clean (-111) face of HfO2 in the monoclinic phase, surface O atom (bonded to 2 Hf, and to Si of the adsorbate; 0.1 Å above the adsorbate-free surface's top heavy atom) beside the adsorbed product of the step SiH(NMe2)3 → SiH(NMe2)2* + NMe2*, adsorbed at an areal density of 0.76/nm² | r2SCAN+rVV10 (remark: the product may have lower forms) | smallest bonded O–Hf distance 2.18 Å | largest bonded O–Hf distance 2.28 Å | d(O–Si_ads) 1.61 Å